DFT results

When the recoil ejection of GeCl from the surface of Cl/Si0.5Ge0.5(100)-(2×1) at a coverage of 1 Cl per dimer atom (kick 25° from the outward normal at a random open azimuth to the group GeCl as a whole, which has 2 Ge-Ge and 1 Ge-Si bonds to the surface and whose Ge lies 2.05 Å below the highest atom, 1.22 nm² cell at 0 K, one trajectory after a recoil of 7.157 eV) is calculated with r2SCAN molecular dynamics, the greatest force pulling the GeCl back is 3.50 eV/Å, the rise of the GeCl at the greatest force is 0.950 Å, the angle of its flight from the normal (as the GeCl comes clear) is 40 degrees, the kinetic energy of its lateral motion (as the GeCl comes clear) is 0.44 eV, the kinetic energy of its rotation and vibration (as the GeCl comes clear) is 0.12 eV and the kinetic energy of the slab (as the GeCl comes clear) is 0.76 eV.